Simulation summary

Crystal; Symmetry; Case; Method; Remark; Result
(101)-oriented alpha-cristobalite SiO2 with a silanol number of 4.9 OH/nm2 (all single silanols); -; reaction O-H* + InEt3 → O-InEt2* + C2H6 (first ligand exchange), 1.63 nm² cell; rev-vdW-DF2//r2SCAN+rVV10; r2SCAN+rVV10 missed its lab check on barriers; "activation energy Ea measured from the adsorbed state 0.45 eV; barrier height measured from the separated reactants -0.42 eV; backward activation energy from the adsorbed product complex 1.81 eV; overall kinetic barrier (largest E_later − E_earlier over all pairs of states, counting desorption) 0.45 eV"
cubic yttrium sesquioxide; Ia-3, no. 206; Hf-on-Y substitution next to a Si-on-Y substitution, charge 0, on the Y site with 6 O at 2.25 to 2.33 Å; DFT (r2SCAN); such values missed their lab check, which had only other elements; "defect-induced change in the 3d binding energy of one yttrium atom 3.1 Å from the center of the defect (initial-state model, relative to the perfect crystal) 0.31 eV; defect-induced change in the 3d binding energy of one yttrium atom 4.0 Å from the center of the defect (initial-state model, relative to the perfect crystal) 0.27 eV; defect-induced change in the 3d binding energy of one yttrium atom 4.4 Å from the center of the defect (initial-state model, relative to the perfect crystal) 0.00 eV; defect-induced change in the 3d binding energy of one yttrium atom 4.5 Å from the center of the defect (initial-state model, relative to the perfect crystal) 0.23 eV; defect-induced change in the 3d binding energy of one yttrium atom 4.8 Å from the center of the defect (initial-state model, relative to the perfect crystal) 0.08 eV"
α-aluminum(III) oxide; -; interstitial Ag, charge 0, spin 1/2, about C3 symmetry, nucleus: O with 4 Al at 1.80 to 2.00 Å, 4.42 Å from the atom with the most spin, mean of 3 alike; r2SCAN on HSE06 geometries; "this charge is never the stable one; in a test radical the isotropic part was over 25% off the all-electron value"; "¹⁷O isotropic hyperfine coupling constant -10.4 MHz; ¹⁷O dipolar hyperfine coupling T (A∥ = a_iso + 2T) -0.68 MHz"
zinc-blende aluminium arsenide; F-43m, no. 216; interstitial F, charge -1, no free-carrier scattering, 1e20 defects/cm³; PBEsol (partly with r2SCAN force constants) + T-matrix and Boltzmann transport; "the same calculation in r2SCAN missed its lab check on dopants that give free carriers; the defect's scattering is probably a little low"; "average phonon-defect scattering rate at 0.5 THz due to force-constant changes only 0.025 ns⁻¹; average phonon-defect scattering rate at 1 THz due to force-constant changes only 0.49 ns⁻¹; average phonon-defect scattering rate at 1.5 THz due to force-constant changes only 5.0 ns⁻¹; average phonon-defect scattering rate at 2 THz due to force-constant changes only 45 ns⁻¹; average phonon-defect scattering rate at 3 THz due to force-constant changes only 62 ns⁻¹; average phonon-defect scattering rate at 4 THz due to force-constant changes only 49 ns⁻¹"
monoclinic hafnium(IV) oxide; -; C-on-O substitution next to a Sc-on-Hf substitution, charge 0, at a 3-fold site of O, C1 symmetry, local vibrational mode: the only one, mainly a stretch of O-C; DFT (r2SCAN); its lab check passed, but had no case like this; "wave number within the harmonic approximation 1029 1/cm; harmonic frequency with ¹³C substituted for ¹²C at the defect C atom 1003 1/cm; ¹⁸O-labelled mode wavenumber in the harmonic approximation (label replacing one ¹⁶O at 1.40 Å from the C of the defect) 1011 1/cm"
the reaction cyclo[CCHCHCH(O)CHCH]* + O* → cyclo[CCCHCH(O)CHCH]* + OH* on Ir(100); -; -; RPBE//rev-vdW-DF2; not checked against measurements; ΔrE for separately adsorbed species -0.15 eV
the reaction TaCp(CO)3* → Ta(CO)3* + (Cp)* on N-terminated ε-TaN(10-11); -; -; r2SCAN+rVV10//rev-vdW-DF2; the same calculation in rev-vdW-DF2 missed its lab check; Ea from the adsorbed reactant 0.40 eV
cobalt cluster (n = 3) on a bare alpha-phase MoO3(010) substrate; -; lowest form found, unreacted with the surface; r2SCAN+rVV10; "this method missed its lab check; may include a change of the surface itself; an atom lies within the surface; the reference is hcp Co, though this method puts fcc lower"; ΔE per atom relative to bulk metal 1.01 eV